Computed values

crystal & case & theory & remark & thermodynamic charge-state transition energy (+2/+1) measured from the valence band top of 4H-SiC [eV] & thermodynamic charge-state transition energy (+1/0) measured from the valence band top of 4H-SiC [eV] \\
\hline
O on C's site near the interface of nitrided SiO2 on the polar faces of 4H-SiC & 6.8 Å from interface 1 into the 4H-SiC, Si-face (0001) 4H-SiC in contact with nitrided SiO2 & HISS & one site in one model; the same calculation in HSE06 missed its lab check & 2.30 & 2.66 \\